Simulation summary

With MS-PBEl, we obtain for a Cd dopant on a Mn site in Mn$_{4}$MoTi (space group F$\bar{4}$3m, No. 216) (1 in 16) a DOS within ~0.4 eV of E$_{F}$ of 1.250 states/eV per atom. With optB88-vdW, we obtain for Si$_{3}$Y (space group I4/mmm, No. 139) a DOS within ~0.4 eV of E$_{F}$ of 0.380 states/eV per atom. Calculations on AlAuTi (space group Cmcm, No. 63) with WC (remark: doubtful: the average over energy may be far from the value at the Fermi level itself, and can even change the other way) yield a DOS within ~0.4 eV of E$_{F}$ of 0.858 states/eV per atom. Calculations on C$_{2}$UV (space group Pnma, No. 62) with HSEsol (remark: doubtful: the average over energy may be far from the value at the Fermi level itself, and can even change the other way) yield a DOS within ~0.4 eV of E$_{F}$ of 0.541 states/eV per atom. With vdW-DF3-opt2, we obtain for ZrIrSb (space group P-42m) a DOS within ~0.4 eV of E$_{F}$ of 0.361 states/eV per atom. With HISS, we obtain for a neutral P-on-Se antisite (6-fold site) in P$_{2}$Se$_{4}$Zr$_{5}$ (space group C2/m, No. 12) (33-atom cell) a DOS within ~0.4 eV of E$_{F}$ of 0.273 states/eV per atom. With r2SCAN meta-GGA, we obtain for an In dopant on a Ga site in AlCa$_{2}$Ga (space group Cmcm, No. 63) (1 in 8) a DOS within ~0.4 eV of E$_{F}$ of 0.559 states/eV per atom. With r2SCAN+D3(BJ)+SOC, we obtain for a Lu dopant on a Sc site in AlB2-type scandium diboride (1 in 18) a DOS within ~0.4 eV of E$_{F}$ of 0.275 states/eV per atom.